First-principles data

3-atom Mg cluster on clean Si(100), p(2×2) asymmetric-dimer reconstruction (lowest form found, unreacted with the surface) was studied in r2SCAN+rVV10 (remark: this method missed its lab check), where its excess energy per atom relative to the bulk metal equals -0.24 eV and its per-atom atomization energy of the supported cluster, to free atoms and the bare surface equals 2.06 eV. Pd_2 cluster on the clean TaC(100) surface (lowest form found, unreacted with the surface) was studied in r2SCAN+rVV10 (remark: this method missed its lab check; this method wrongly makes the bulk metal magnetic), where its excess energy per atom relative to the bulk metal equals 0.52 eV. 3-atom Pd cluster on the Ti(0001) surface (lowest form found, unreacted with the surface) was studied in r2SCAN+rVV10 (remark: this method missed its lab check; the slab's magnetism may be an artefact; this method wrongly makes the bulk metal magnetic), where its excess energy per atom relative to the bulk metal equals -0.73 eV. Re_6 cluster supported on a MoSe$_{2}$ monolayer (lowest form found, unreacted with the surface) was studied in DFT (PBEsol) (remark: the same calculation in r2SCAN+rVV10 missed its lab check), where its excess energy per atom relative to the bulk metal equals 3.24 eV and its per-atom atomization energy of the supported cluster, to free atoms and the bare surface equals 5.55 eV. Within r2SCAN+rVV10, a cluster of 2 zinc atoms on a silanized, (101)-oriented α-cristobalite SiO$_{2}$ substrate with 2.4 trimethylsilyloxy and 2.4 OH groups per square nanometre (lowest form found, unreacted with the surface) (remark: this method missed its lab check; may include a change of the surface itself; an atom lies within the surface; the flat form isn't level) is found to have an excess energy per atom relative to the bulk metal of 1.45 eV and a per-atom atomization energy of the supported cluster, to free atoms and the bare surface of 0.24 eV. Within r2SCAN+rVV10, Co_4/m-ZrO$_{2}$(-111) (clean surface) (lowest form found, unreacted with the surface) (remark: this method missed its lab check; the reference is hcp Co, though this method puts fcc lower) is found to have an excess energy per atom relative to the bulk metal of 1.82 eV. Ru_2 cluster supported on a MoTe$_{2}$ monolayer (lowest form found, unreacted with the surface) was studied in rev-vdW-DF2 (remark: the same calculation in r2SCAN+rVV10 missed its lab check; rests on an intact structure that is metastable against reacting with the surface; a cluster changed between flat and heaped in this method; the flat form isn't level), where its excess energy per atom relative to the bulk metal equals 3.86 eV and its per-atom atomization energy of the supported cluster, to free atoms and the bare surface equals 3.30 eV. Within r2SCAN+rVV10, a 2-atom Pd cluster on bare RuAl(110) (lowest form found, unreacted with the surface) (remark: this method missed its lab check; the program warned about an electronic state; the slab's magnetism may be an artefact; this method wrongly makes the bulk metal magnetic) is found to have an excess energy per atom relative to the bulk metal of 0.09 eV. 6-atom Mg nanocluster on adsorbate-free beta-Si$_{3}$N$_{4}$(0001) (lowest form found, unreacted with the surface) was studied in rev-vdW-DF2 (remark: the same calculation in r2SCAN+rVV10 missed its lab check; the surface is metastable, as it has a lower form; the flat form isn't level), where its excess energy per atom relative to the bulk metal equals -1.34 eV, its per-atom atomization energy of the supported cluster, to free atoms and the bare surface equals 2.71 eV, its E_4 + E_2 − E$_{N}$ (adsorbed clusters, N the total number of atoms) equals -1.47 eV and its E_3 + E_3 − E$_{N}$ (adsorbed clusters, N the total number of atoms) equals -1.30 eV. 5-atom niobium cluster on an unsupported MoS$_{2}$ monolayer with one out of 16 upper-layer S atoms missing (lowest form found, unreacted with the surface) was studied in r2SCAN+rVV10 (remark: this method missed its lab check; rests on an intact structure that is metastable against reacting with the surface), where its excess energy per atom relative to the bulk metal equals 1.89 eV and its per-atom atomization energy of the supported cluster, to free atoms and the bare surface equals 4.87 eV. Within r2SCAN+rVV10, a 5-atom Pd cluster on bare GaAs(110) (lowest form found, unreacted with the surface) (remark: this method missed its lab check; an atom lies within the surface; a larger cell may hold a lower, longer shape; rests on an intact structure that is metastable against reacting with the surface; this method wrongly makes the bulk metal magnetic) is found to have an excess energy per atom relative to the bulk metal of 0.56 eV.